m-phase (P21/c) HfO2 containing 12.5 at.% La on a cation basis and compensating V_O on 3.12% of the O sites, with La successively filling adjacent cation planes parallel to (001) of the polar phase, stress-free, Hf28La4O62 cell by r²SCAN+rVV10 -> CN_eff(La) 7.1, mean bond length around La 2.426 Å, CN_eff(Hf) 6.4, mean bond length around Hf 2.119 Å, CN_eff(O) 3.2, mean bond length around O 2.134 Å